{"formula": "tetragonal Al5Cu4Rh", "sg": "P4/m", "case": "(101)-oriented surface, 10.9 Å slab", "xc": "DFT-PBEsol", "work function [eV]": 4.43}
{"formula": "trigonal ZnMg2O3", "sg": "P-3m1", "case": "neutral H interstitial (H_i), 24-atom cell, μ_i = μ_i(pure element)", "xc": "MACE-MPA-0 (machine-learned potential)", "formation energy [eV]": 2.11}
{"formula": "tetragonal Au6Mg", "sg": "P4/mmm", "case": "neutral Mg vacancy (VMg), simulation box of 28 atoms", "xc": "DFT-HSE06", "density of states within about 0.4 eV of the Fermi level [states/eV per atom]": 0.227}
{"formula": "monoclinic Ga4B3P7", "sg": "Cm", "case": "neutral P vacancy (VP) (site 2 of 7), 42-atom cell, μ_i = μ_i(pure element)", "xc": "DFT-HSE06", "remark": "doubtful: it includes the strain energy of another functional's geometry", "formation energy [eV]": 3.49}